DFT results

According to transition-state theory on PBEsol with r²SCAN+rVV10's prefactor, a single Ru adatom on Mo(110) with Ir in a quarter of its top layer (remark: not checked against measurements; the added element's arrangement is assumed) has an adatom hop rate per path along the easy diffusion direction at 25 °C of 0.0030 s⁻¹, an adatom hop rate per path along the easy diffusion direction at 100 °C of 2.9 s⁻¹, an adatom hop rate per path along the easy diffusion direction at 250 °C of 7500 s⁻¹ and an adatom hop rate per path along the easy diffusion direction at 400 °C of 580000 s⁻¹. At the r²SCAN molecular dynamics level, the recoil ejection of O from the surface of rearranged form of bare β-Ga2O3(010) (single trajectory, topmost O bonded to 2 Ga atoms of the slab and given 8.276 eV of kinetic energy along the outward normal, 1.37 nm² supercell, T = 0 K) shows an outward normal displacement of O at t = 5.54 fs of 0.54 angstrom, an outward normal displacement of O at t = 11.92 fs of 1.06 angstrom, an outward normal displacement of O at t = 19.72 fs of 1.58 angstrom, an outward normal displacement of O at t = 28.7 fs of 2.06 angstrom, an outward normal displacement of O at t = 40.56 fs of 2.57 angstrom and an outward normal displacement of O at t = 53.91 fs of 3.01 angstrom. According to r²SCAN with HSE06 band edges, vanadium substituting for gallium in wurtzite gallium nitride (P63mc, no. 186) (chemical potentials referenced to the elemental phases) (remark: not checked against measurements) has a defect formation energy with EF halfway between the VBM and CBM of -0.42 eV and a lowest-formation-energy charge state at midgap of 1 e. According to LAK ΔSCF on r²SCAN geometries, a random atom in amorphous multicomponent oxide with In, Ga and Zn cations in a mole ratio of 5:1:3 (defect-free) (remark: not checked against measurements; a learned potential made the glass) has an avg. ΔBE(Ga 2p) (8 sites, vs. mean Ga BE of the defect-free film) of -0.04 eV, a Ga 2p BE shift vs. the defect-free film's Ga mean (lowest of 8 sites) of -0.53 eV, a Ga 2p core-level binding energy shift relative to the Ga average in the defect-free film (maximum over 8 sites) of 0.33 eV, an intersite spread in the chemical shift of the Ga 2p photoelectron binding energy (1σ, 8 sites) of 0.29 eV, an avg. ΔBE(In 3d) (8 sites, vs. mean In BE of the defect-free film) of -0.05 eV and an In 3d BE shift vs. the defect-free film's In mean (lowest of 8 sites) of -0.23 eV. At the r²SCAN-D4//ωB97X-D3(BJ) level, gaseous Ti(OMe)2 (name: dimethoxotitanium) (remark: the singlet is spin-contaminated, so the true gap is probably about twice this) shows a singlet–triplet electronic energy gap (ES − ET) of 0.42 eV. According to r²SCAN+rVV10 on rev-vdW-DF2 geometries, an ordered monolayer of the alkene C6H12 (Si-H* + R-CH=CH2 → Si-CH2CH2R*, R = butyl) on H-terminated Si(111) (one H per surface Si atom) (5.21 molecules/nm², 2 per cell) (remark: this kind of calculation missed its lab check; such changes were mostly too negative) has a work function change upon coating (vacuum level shift, no band bending) of -0.90 eV. According to r²SCAN + defect scattering theory, Y on Ir's site in Ir (Fm-3m) (remark: spin-orbit coupling would change it) has a dilute-limit defect resistivity per at.% of 3.73 μΩ cm per at.%. At the a collision-limit estimate on ωB97M(2)//PBE0-D3(BJ) level, the gas-phase reaction Pd(PF3)4 → Pd(PF3)3 + PF3 (remark: not checked against measurements) shows a common logarithm of an upper bound on the high-pressure-limit rate constant in s⁻¹ at 200 °C of 10.8 and a common logarithm of an upper bound on the high-pressure-limit rate constant in s⁻¹ at 300 °C of 12.6.